compound	system	method	remark	result
dimerized Si(100) (2×1) with one Si-H bond on every dimer atom vs. a-SiO₂ with [OH] = 4.1 nm⁻²	initial uptake of SiH2I2 with no inhibitor, precursor at 10 Pa	transition-state theory on HSE06-D3(BJ)//r²SCAN+rVV10 (no better than guessing on published processes)	r2SCAN+rVV10 missed its lab check on sticking probabilities; first steps on ideal surfaces, not a film's selectivity; one patch of a glass that a learned potential made; the limits are for a further step that takes 1 s or no time; the slab has a lower form; this approach missed its lab check on selectivity; uptake on H-terminated Si is rough	lower limit of log₁₀[r_uptake(H-terminated Si)/r_uptake(SiO₂)] at 250 °C -7.1; lower limit of log₁₀[r_uptake(H-terminated Si)/r_uptake(SiO₂)] at 400 °C -5.3; lower limit of log₁₀[r_uptake(H-terminated Si)/r_uptake(SiO₂)] at 550 °C -4.1; upper bound on log₁₀[r_uptake(H-terminated Si)/r_uptake(SiO₂)] at T = 250 °C -5.2; upper bound on log₁₀[r_uptake(H-terminated Si)/r_uptake(SiO₂)] at T = 400 °C -3.8; upper bound on log₁₀[r_uptake(H-terminated Si)/r_uptake(SiO₂)] at T = 550 °C -2.8
a-InGaZnO₄ cooled at a rate of 3 × 10¹² K/s	Zn atom (bonded to 5 O; to 4 O without the defect; 2.82 Å from the defect) at interstitial H (charge +1; as a hydroxyl; nearest metals Ga at 2.5 Å, Zn at 2.7 Å, Zn at 2.7 Å, In at 2.8 Å and Zn at 2.8 Å)	HSE06 on r²SCAN geometries	such values missed their lab check; a learned potential made the glass	⁶⁷Zn C_Q 33.0 MHz
the gas-phase reaction LiCp → Li + Cp	-	a collision-limit estimate on PBE0-D3(BJ)	not checked against measurements	upper limit of log10 k∞ (k∞ in s⁻¹) at 200 °C -20.3; upper limit of log10 k∞ (k∞ in s⁻¹) at 300 °C -13.7; upper limit of log10 k∞ (k∞ in s⁻¹) at 400 °C -9.0
low-density SiO₂ glass	one N2 molecule	transition-state theory on rev-vdW-DF2 on r²SCAN+rVV10 geometries	not checked against measurements; the glass is a bond-switching model; uncertain by an order of magnitude or more; a real film may be far more permeable; in some cells one of the path's saddles is unconfirmed, so the barrier may be too low, or the top is approximate, as no saddle converged, or what the saddle joins is unconfirmed, or the barrier is only a lower bound for its path	median log10 gas permeability over 5 cells (mol·m⁻¹·s⁻¹·Pa⁻¹, dilute limit, 25 °C) -14.8; median log10 gas permeability over 5 cells (mol·m⁻¹·s⁻¹·Pa⁻¹, dilute limit, 200 °C) -14.6; median log10 gas permeability over 5 cells (mol·m⁻¹·s⁻¹·Pa⁻¹, dilute limit, 400 °C) -14.3; median log10 gas permeability over 5 cells (mol·m⁻¹·s⁻¹·Pa⁻¹, dilute limit, 900 °C) -13.8
aqueous [Co(C6H5O7)(OH)(H2O)2]²⁻	distorted octahedral, quartet, ligand bound by 1 alcohol OH and 2 carboxyl O, protonated at coordinated alcohol O; ligand, in any protonation state: citrate	B3LYP-D4/C-PCM with no outer waters	-	highest harmonic vibrational frequency 3831 cm^-1
pristine α-Al₂O₃(0001)	ordered monolayer of the alcohol C10H5F17O (R-OH → RO* + H*, R = 1H,1H,2H,2H-perfluorodecyl, H* on a surface anion), 2.56 molecules per nm², 1 per cell	rev-vdW-DF2	not checked against measurements	ΔE_rxn per molecule (vs uncoated surface + gas, negative if favourable) -2.51 eV; ΔE_rxn per unit area (vs uncoated surface + gas, negative if exothermic) -6.4 eV/nm²
non-crystalline In–Ga–Zn oxide with [In]:[Ga]:[Zn] = 1:3:2	O atom (bonded to 2 Ga and 1 Zn at 1.83 to 2.03 Å) (the higher in coupling of 2 such), defect-free, quenched sample 1	r²SCAN with semicore states	such values missed their lab check; a learned potential made the glass	C_Q(¹⁷O) 5.31 MHz
Mo(110) (clean surface)	Cl atom (bonded to 3 Mo of the surface; one of 3 alike) of reacted InCl3 (split into In (on Mo) and 3 × Cl (on Mo)), coverage 0.89 per nm²	PBEsol ΔSCF on r²SCAN+rVV10 geometries	not checked against measurements; other products may be lower	Cl 2p3/2 BE shift (after adding the work function of the surface without adsorbates, reference: Cl attached to In in InCl₃ vapor) -1.80 eV
body-centered cubic W(100) with one adsorbed N atom in each surface cell	161 Å² surface cell	LAK + Boltzmann transport	the same calculation in r2SCAN missed its lab check; the bare face reconstructs in this cell	diffuse scattering fraction 1 - p (0 for specular scattering) 0.638; surface-scattering contribution to the resistivity–thickness product per surface, thick-film limit 14.63 μΩ cm nm; diffuse scattering cross-section per defect, σ_diff 44.4 Å²; excess ρ·t over the clean surface for a normalized defect density of 1 nm⁻² 10.17 μΩ cm nm
the reaction SiN(CH3)2* → N(CH3)2* + Si* on Ni/Si-terminated NiSi(111)	-	optB88-vdW//rev-vdW-DF2	not checked against measurements	surface reaction energy ΔE, each adsorbate in its own cell -0.43 eV
gas-phase reaction ZrCl4(PMe3) → ZrCl4 + PMe3	-	PBE0-D3(BJ)	not checked against measurements	BDE at 298 K 105.1 kJ/mol; entropy of reaction, ΔS_rxn (T = 298 K, P = 1 bar) 157 J/(mol K)
2×1-reconstructed silicon (100) surface with each dimer capped by one OH and one H, every OH at the same end along the row	reaction O-H* + BCl3 → O-BCl2* + HCl (first ligand exchange), 1.18 nm² cell	transition-state theory on r²SCAN+rVV10	this method missed its lab check on barriers	log10 of the first-order rate constant in s⁻¹ for barrier crossing from the adsorbed state at 400 °C 6.4
ferroelectric orthorhombic hafnium oxide	hafnium-site silicon (Si_Hf), in its lowest form at each charge	HSE06	not checked against measurements	ε(0/+) − E_v 0.98 eV; pressure dependence of the (+1/0) level above E_V, d(E_T − E_V)/dP -5 meV/GPa; pressure coefficient of the energy separation from the (+1/0) level up to the CBM 13 meV/GPa
polar orthorhombic (Pca21) HfO2 with Ce on 6.25% of the cation sites	(111) film at 0% biaxial strain, one quasi-random Hf30Ce2O64 cell, single domain, axis 1 the long one and 3 along the polarization as counted from fluorite	PBEsol	not checked against measurements	d33,eff of a clamped film along the film normal -2.19 pm/V
thermal ALD of MoSi₂ on the Si-terminated (112) face of MoSi₂ in its tetragonal structure (MoCl₄ pulse then SiH₃Cl pulse)	doses: 10 Pa for 2 s then 100 Pa for 10 s, with 5 s purges	a mean-field microkinetic model on optB88-vdW//rev-vdW-DF2 (worse than guessing on published processes)	this model missed its lab check; some by-products' volatility is assumed; saturation is unsure, as dense layers rebuild the surface; self-limited growth; the amount may depend on the film's assumed reach	net Mo growth per cycle at 400 °C 13 atoms/nm²; net Si growth per cycle at 400 °C 26 atoms/nm²
Mo(N(CH₃)₂)(NH₃)* → Mo(NH₃)* + N(CH₃)₂* on the Mo/N-terminated β-Mo₂N(001) surface	-	optB88-vdW//rev-vdW-DF2	the same calculation in rev-vdW-DF2 missed its lab check	E_TS − E_IS, with the adsorbed reactant as initial state 0.87 eV
gas-phase dissociative electron attachment e⁻ + tBuNH2 → tBu⁻ + NH2	parent molecule: tert-butylamine	PBE0-D3(BJ)//ωB97X-D3(BJ)	not checked against measurements	thermodynamic energy threshold E_thr at 0 K 3.64 eV
the aqueous cleavage of the Si-N bond of Si(NH2)3-N(SiH3)2 (a cluster model of silicon nitride) by water (helped by F⁻)	3 further explicit waters, etchant at 1 mol/L, associative path	ωB97M-V/SMD//B3LYP-D4	this method missed its lab check; the change with temperature is unreliable; ωB97M-V's Si-N barriers are far below those from measured etch rates	effective activation Gibbs energy at 80 °C (maximum rise above the lowest preceding minimum, reactants included) 105.5 kJ/mol; log10 of the per-bond transition state theory rate in s⁻¹ at 80 °C in 1 M etchant -2.7
first transition state for Ga–O bond cleavage in Ga(OH)₂(H₂O)-OGa(OH)₂(H₂O) (Ga₂O₃ cluster model) by NH₃ in water	3 further explicit waters, etchant at 1 mol/L, a path on which the metal first binds the new group; at this point: Ga-N forms	ωB97M-V/SMD//B3LYP-D4	-	Wiberg bond index of the Ga–O bond to the leaving group 0.49; IAO charge on the central Ga atom 1.36 e; IAO charge q(O) of the leaving atom -0.82 e; Wiberg bond order of the Ga–N bond being formed 0.12
reaction RhF* + H* → Rh* + HF* on Si-terminated MnP-type RhSi(011) (axes b < a < c)	-	rev-vdW-DF2	this method missed its lab check; a bond is so stretched that an adsorbate may be little more than its pieces; the saddle is only one stage's, and another may be higher; the barrier may be far too high, as the path may not begin at the reactant's lowest pose; the path may not begin at the reactant's pose; DFT didn't follow the whole path	barrier height from the separately adsorbed reactants 0.97 eV
the reactant complex of the gas-phase reaction Mo(cyclo[CH2CHCHCHCHCHCH])(CO)2 + cyclo[NHSiH2NHSiH2] → MoH(cyclo[CH2CHCHCHCHCHCH])(cyclo[NSiH2NHSiH2])(CO)2	singlet; second reactant: a molecular model of a silazane ring of two Si; surface modeled: silicon nitride	ωB97X-D3(BJ)	-	length of the H–N bond that is cleaved in the reaction 1.00 Å; H-N Mayer bond order (bond broken by the reaction) 0.94; Mo–H separation for the bond created by the reaction 4.11 Å; Mayer bond order for the molybdenum–hydrogen bond established in the course of the reaction 0.00; Mo–N separation for the bond created by the reaction 3.60 Å; Mayer bond order for the molybdenum–nitrogen bond established in the course of the reaction 0.00
gas-phase dissociative ionization e⁻ + InMe2F → InMe2⁺ + F + 2 e⁻	-	B2GP-PLYP-D3(BJ)//ωB97X-D3(BJ)	not checked against measurements	thermodynamic energy threshold E_thr at 0 K 10.97 eV
CH₃CHCH₂(ads) → CH₃CHCH(ads) + H(ads) on NiAl(110) with mixed Al/Ni termination	-	harmonic transition-state theory on RPBE//rev-vdW-DF2	the reactant is unbound in this method, so this means little	log10(k_f/s⁻¹) at 200 °C 4.1; log10(k_f/s⁻¹) at 300 °C 5.6; log10(k_f/s⁻¹) at 400 °C 6.6
gas-phase reaction SiHMe(OEt)2 → SiMe(OEt)2 + H	-	a collision-limit estimate on ωB97M(2)//PBE0-D3(BJ)	not checked against measurements	upper limit of log10 k∞ (k∞ in s⁻¹) at 200 °C -27.4; upper limit of log10 k∞ (k∞ in s⁻¹) at 300 °C -19.7; upper limit of log10 k∞ (k∞ in s⁻¹) at 400 °C -14.2